First-principles data

first intermediate in the aqueous cleavage of the Sn-O bond of Sn(OH)3-OGa(OH)2(H2O) (a cluster model of an oxide of In, Ga, Zn or Sn, such as IGZO or ITO) by H2O2 (keeping its O-O bond), 3 further explicit waters, etchant at 1 mol/L, a path on which the metal first binds the new group; at this point: with the bond whole and a new group other than water on the metal; ωB97M-V/SMD//B3LYP-D4; Wiberg bond index (WBI) for the Sn-O bond to the departing group: 0.66; net atomic charge of the tin centre from intrinsic atomic orbitals: 1.95 e; charge of the departing O atom in the intrinsic atomic orbital basis: -1.00 e
amorphous In-Ga-Zn oxide (In:Ga:Zn = 1:1:4), O atom (bonded to 1 In and 4 Zn; 3.12 Å from the defect) at an O vacancy holding one H (charge -1; as H on metal; the missing O was bonded to 1 In, 1 Ga and 2 Zn; nearest metals Zn at 1.6 Å, In at 1.6 Å, Zn at 2.1 Å, Zn at 2.4 Å and Ga at 2.9 Å); HSE06 on r2SCAN geometries (remark: such values missed their lab check; a learned potential made the glass; it may ionize in a larger cell; metals trap two of the electrons, and in HSE06 such forms are almost never as stable as charge +1); ¹⁷O NMR quadrupolar coupling parameter C_Q: -2.52 MHz
c-boron nitride, tantalum atom occupying a boron lattice site, charge state +2, free-carrier scattering neglected; HSE06 (partly with r2SCAN force constants) + T-matrix and Boltzmann transport (remark: the same calculation in r2SCAN missed its lab check on dopants that give free carriers; the defect's scattering is probably a little low; from a small supercell, whose images affect the defect strongly); defect concentration for a 10% reduction in lattice thermal conductivity at room temperature: 2.2e+18 per cm³; defect concentration for a 50% reduction in lattice thermal conductivity at room temperature: 3.2e+19 per cm³
vacancy-compensated Ba-doped ZrO₂ (monoclinic, P21/c) with 9.38% Ba on cation sites and 4.69% vacancies on O sites, fully relaxed, single Zr₂₉Ba₃O₆₁ SQS; DFT (LDA) (remark: not checked against measurements); ⟨ε∞⟩: 5.19
zinc-blende ZnS(110), with one H2S for each top Zn, a third of them split into SH and H, surface S atom (bonded to H and 3 Zn; 2.2 Å below the surface's top heavy atom; one of 2 alike); r2SCAN+rVV10 (remark: the surface is metastable, as it has a lower form); d_S-H: 1.35 Å; S-Zn bond length (min): 2.39 Å; maximum S–Zn bond length: 2.47 Å
the reactant complex of the gas-phase reaction MoOF4 + SiH(OSiH3)3 → Mo(Si(OSiH3)3)(OH)F4, singlet; second reactant: a molecular model of a hydride; surface modeled: silica; PW6B95-D3(BJ)//ωB97X-D3(BJ) (remark: not checked against measurements); H(298 K) − ΣH(free reactants, 298 K): -59.7 kJ mol⁻¹
7-cation-layer α-Ga₂O₃(11-20) slab (corundum, R-3c) in vacuum, indexed with a = 5.0 Å, b = 5.0 Å, c = 13.4 Å, no adsorbates; r2SCAN+rVV10 (remark: not checked against measurements); surface stress along the 5.33 Å cell edge (tensile positive): 1.39 N/m; surface stress in the in-plane direction orthogonal to the 5.33 Å edge of the surface cell (positive values tensile): 3.82 N/m; surface shear stress magnitude along the 5.33 Å cell vector: 1.12 N/m
B6 Ni12 Y1 (#166), crystal structure from r2SCAN; HSE06 + Boltzmann transport with a constant mean free path (remark: the same calculation in r2SCAN missed its lab check); initial slope dρ_H/dB of the ordinary Hall resistivity for B ∥ a at 295 K (negative if electron-like): -0.973 ×10⁻¹⁰ m³/C; normal Hall coefficient at 295 K in a weak magnetic field parallel to c (negative for n-type conduction): 0.197 ×10⁻¹⁰ m³/C; ordinary Hall coefficient R0 in the weak-field limit at 295 K, averaged over directions (negative for electron-like carriers): -0.583 ×10⁻¹⁰ m³/C
reaction MoH2(EtCp)2* → MoH(EtCp)2* + H* on Mo(110); harmonic transition-state theory on rev-vdW-DF2 (remark: this method missed its lab check on barriers; it probably has a faster way to split); log10(kf/s⁻¹) at 200 °C: 12.0; log10(kf/s⁻¹) at 300 °C: 12.3; log10(kf/s⁻¹) at 400 °C: 12.4; log10 kb (s⁻¹ per site, unit coverages) at 300 °C: 10.1; log10 of the reaction probability per gas-surface collision at 300 °C: 0.0
BCl_ads → B_ads + Cl_ads on the (111) surface of copper; RPBE//rev-vdW-DF2; energy barrier for the surface reaction from the adsorbed initial state: 1.87 eV
melt-quenched amorphous InGaZnO₄ (quench rate 3 K/ps), Ga atom (bonded to 5 O; 2.43 Å from the defect) at interstitial H (charge -1; as a hydroxyl; nearest metals Ga at 2.4 Å, Ga at 2.4 Å, In at 2.6 Å, In at 2.7 Å and In at 2.9 Å); DFT-r2SCAN (remark: such values missed their lab check; a learned potential made the glass; metals trap two of the electrons, and in HSE06 such forms are almost never as stable as charge +1); NQCC C_Q for Ga-71: -16.4 MHz; EFG asymmetry parameter η: 0.68
amorphous SiO2 with 4.1 Si-CH3 per nm², etch step (*O)3Si(CH3) + HF(g) + NH3(g) → (*O)2SiF(CH3) + *OH + NH3(g) (HF breaking the Si-O back bond, with NH3 as the proton's relay), at the Si that starts bonded to O at 1.61, O at 1.64, O at 1.66 and C at 1.84 Å, whose 1.66 Å bond breaks, 1.45 nm² cell; r2SCAN+rVV10 (remark: this method missed its lab check on barriers; may include the release of crowding strain; one patch of a glass that a learned potential made; one site of one small amorphous model); activation energy Ea with respect to the adsorbed reactant state: 0.35 eV; TS energy relative to isolated reactants: -0.88 eV; activation energy of the reverse reaction starting from the adsorbed products: 1.53 eV
Si₃Ge in the P-4m2 structure with 2.08% substitution of Si by C (7.5×10²⁰ cm⁻³), ordered alloy, periodic array of neutral dopants, site beside 4 Si, at the undoped r2SCAN lattice, site symmetry -42m, no spin-orbit coupling; TASK on r2SCAN geometries (remark: not checked against measurements; another form is close in energy, and other methods may prefer it); ΔEV on doping (host-core aligned): -0.010 eV; remaining spectral weight at the top of the valence band: 96 %; C character of the VBM: 1.6 %; EC(doped) − EC(undoped) with the host cores aligned: -0.024 eV; remaining spectral weight at the bottom of the conduction band: 97 %; projection of the CBM state onto C: 0.0 %
c-indium sesquioxide, nitrogen interstitial defect, charge 0, spin 1/2, about C1 symmetry, nucleus: N with 1 O at 1.34 Å and 3 In at 2.13 to 2.40 Å, part of the defect and with the most spin; DFT-HSE06; p-orbital spin population in the atom's PAW sphere: 0.355 electrons
C_i near the SiO₂/4H-SiC interface, polar (0001) and (000-1) faces, 0.6 Å into the amorphous SiO2 from interface 2, the C face, (000-1), of 4H-SiC against SiO2, bonded to 1 C + 2 O at charge +2, bonded to 1 C + 1 H + 1 O + 1 Si at charge -2; DFT-r2SCAN (remark: one site in one model; includes a wider rearrangement of the stack; the same calculation in HSE06 missed its lab check); E(+2/0) − EV in terms of the 4H-SiC valence band edge: 0.01 eV
gaseous SnCl3; ωB97M-V//PBE0-D3(BJ); multiplicity (2S + 1) of the ground state: 2
Si dangling bond (backed by three Si) with added NH2 near the interface of HfO2 on Si(001), d = 0.6 Å into Si, interface 1: upper Si(001)/HfO₂; DFT-HSE06 (remark: one site in one model; the site was built around H, so may be tight; a lower structure may be missing; the passivant also bonds to other atoms; not checked against measurements); free-radical NH₂ binding energy (positive for binding), total charge 0 unchanged: 3.18 eV; binding energy (positive if bound) relative to a free NH2 radical (Fermi level at mid-gap of Si): 3.18 eV; binding energy (positive if bound) relative to a free NH2 radical (Fermi level at the CBM of Si): 2.90 eV
gaseous HfF2Cl⁺, singlet, cation of: chlorodifluorohafnium; ωB97X-D3(BJ); hafnium–fluorine distance (centre to ligand): 1.847 Å; Hf–Cl interatomic distance: 2.256 Å; Cl–Hf–F angle: 111 °; F-Hf-F bond angle: 110 °
theta-CuAl2 (I4/mcm), Zr on Cu's site; DFT-PBEsol (remark: not checked against measurements); V_rel: 18.8 Å^3; slope of the defect formation energy versus biaxial strain in the (001) plane (tensile positive): -11 meV/%; dE_f/dε (uniaxial stress ∥ [100], tensile ε > 0): -4 meV/%
aqueous conversion of [VF3(OH)(H2O)2] (distorted octahedral, doublet) to [VF3(OH)(H2O)] (trigonal bipyramidal, doublet), balanced with H2O(l); r2SCAN-D4/SMD//B3LYP-D4 with no outer waters (remark: not checked against measurements); ΔG°(25 °C): 16.1 kJ mol⁻¹
(0001) surface of β-Si₃N₄ bearing 6.0 NH₂ and 6.0 NH per square nanometer, band of the symmetric Mo-Cl stretch of Cl bonded to Mo (one mode per cell) at the reacting site before the step N-MoCl4* + NH3 → N-MoCl3(NH2)* + HCl (earlier: MoCl5 binds at N-H and loses Cl as HCl; one surface proton had also moved), simulation cell of 1.5 nm²; DFT-PBEsol; average bond length for the stretching mode: 2.334 Å
solid Mo(C5H5)(CF3)(CO)3 (CF3 has SMILES F[C-](F)F), molecular crystal, space group P1, 1 formula unit per primitive cell; rev-vdW-DF2; average Mo–C bond length: 2.221 Å; shortest intermolecular F···H distance: 2.39 Å; shortest intermolecular F···C distance: 2.96 Å; shortest intermolecular O···H distance: 2.52 Å; shortest intermolecular Mo···O distance: 4.20 Å
the reaction AlH2Cl* → AlH2* + Cl* on Al-terminated Al3Ti(110); optB88-vdW//rev-vdW-DF2 (remark: this method puts whole depositions too far uphill); ΔE of reaction with adsorbates at infinite separation: 0.31 eV
the gas-phase oxidative addition Co(CO)3 + HI → CoHI(CO)3; PW6B95-D3(BJ)//ωB97X-D3(BJ) (remark: the same calculation in ωB97M-V missed its lab check on activation energies); activation enthalpy at 298 K relative to the separated reactants on the doublet surface: -25.1 kJ mol⁻¹
solid Cu(C10H19N2)2 (C10H19N2 has SMILES C[N-]C(C)=CC(C)=NCC(C)C), molecular crystal, space group C2/c, 2 formula units per primitive cell; rev-vdW-DF2; average Cu–N bond length: 1.966 Å; shortest intermolecular C···H distance: 2.70 Å; shortest nonbonded H...H distance between molecules: 2.18 Å; shortest nonbonded C...C distance between molecules: 3.52 Å
gas-phase DEA channel YI₂(OH) + e⁻ → YI₂ + OH⁻; B2GP-PLYP-D3(BJ)//ωB97X-D3(BJ) (remark: not checked against measurements); thermochemical threshold Eth(0 K): 3.75 eV
clean GaN(10-10) surface, B atom (in BCl2; bonded to 2 Cl, and to N of the surface) of reacted BCl3 (split into BCl2 (on N) and Cl (on Ga)), 1.01 nm⁻² coverage; r2SCAN+rVV10 (remark: other products may be lower); d_B-Cl: 1.79 Å; bond length between adsorbate B and surface N: 1.40 Å; perpendicular height above the outermost heavy atom of the adsorbate-free substrate: 1.4 Å
HCl* on Al/Co-terminated CoAl(110); rev-vdW-DF2 (remark: this method missed its lab check); surface binding energy of the adsorbate, Eb (negative if bound): -0.26 eV
the 180° domain wall on (10-10) in wurtzite ZnO, the zigzag inversion boundary IDB*, at +5% biaxial strain across the polar axis; DFT-r2SCAN (remark: not checked against measurements); wall energy: 109.1 mJ/m²; barrier to domain-wall propagation by one step, whole wall moving together: 92.0 mJ/m²; polarization change across the domain wall: 125.0 μC/cm2
NO/Rh(111) adsorption system; detailed balance with unit sticking on optB88-vdW//rev-vdW-DF2 (remark: the same calculation in rev-vdW-DF2 missed its lab check on binding energies); log10 of the rate constant for desorption in s⁻¹ at 200 °C: -10.3; log10 of the rate constant for desorption in s⁻¹ at 300 °C: -5.6; log10 of the rate constant for desorption in s⁻¹ at 400 °C: -2.3
Cu₂O(100) slab with 5.6 bridge-bonded OH per nm² (native Cu oxide model), reaction O-H* + Ru(tmm)(CO)3 → O-Ru(CO)3(tmm·H)* (Ru(tmm)(CO)3 = tricarbonyl(trimethylenemethane)ruthenium) at a full inhibitor layer of bis(dimethylamino)dimethylsilane (bound by SiMe2(NMe2)2 + H* → SiC4H12N* + C2H7N; 1.4 per nm²), less one molecule per cell,, 1.43 nm² supercell, gas pressure 10 Pa; transition-state theory on r2SCAN+rVV10 (remark: not checked against measurements; with estimated vibrations); log10 of the prefactor of the reaction from the adsorbed state in s⁻¹ at 250 °C: 12.4; log k (base 10, k in s⁻¹) for the surface reaction from the adsorbed state at 250 °C: 6.3
corundum (aluminium oxide), barium atom occupying an aluminum lattice site, 1×10²⁰ cm⁻³ defects in the -1 charge state, Ba displaced from the lattice site on relaxation, without phonon–carrier scattering; PBEsol (partly with r2SCAN force constants) + T-matrix and Boltzmann transport (remark: the same calculation in r2SCAN missed its lab check on dopants that give free carriers); avg. phonon-defect scattering rate (ΔM only, f = 2 THz): 2.0 ns⁻¹; avg. phonon-defect scattering rate (ΔM only, f = 3 THz): 22 ns⁻¹; avg. phonon-defect scattering rate (ΔM only, f = 4 THz): 260 ns⁻¹; avg. phonon-defect scattering rate (ΔM only, f = 6 THz): 100 ns⁻¹; avg. phonon-defect scattering rate (ΔM only, f = 8 THz): 70 ns⁻¹; avg. phonon-defect scattering rate (ΔM only, f = 12 THz): 39 ns⁻¹